DFT results

low-density a-InGaZnO₄ model with ρ = 5.24 g·cm⁻³, Ga atom (bonded to 4 O; 3.58 Å from the defect) at interstitial H (charge -1; as a hydroxyl; nearest metals Zn at 2.7 Å, In at 2.7 Å, Ga at 3.0 Å, Ga at 3.1 Å and In at 3.2 Å) by r2SCAN (remark: not checked against measurements; a learned potential made the glass; metals trap two of the electrons, and in HSE06 such forms are almost never as stable as charge +1; includes a lasting rearrangement of the glass; without the cell's charged background, about 0.2 eV higher per unit of positive charge; with the core hole its sign may differ) → initial-state Ga 1s binding-energy shift (relative to its element's mean in the defect-free film) -0.11 eV, initial-state Ga 1s binding-energy shift (relative to the same atom without the defect) -0.03 eV